PBE+D3(BJ) predicts that HfSeTe [No. 156] has an average DOS within approximately ±0.2 eV of the Fermi level of 0.221 states/eV per atom and a ⟨v_F⟩ of 4.167 10⁵ m/s.